First-principles data

formula; space group; case; theory; surface energy [J/m^2]
Ti3Nb2N5; Immm, no. 71; (001) surface, 7.6 Å thick; DFT-PBEsol; 2.81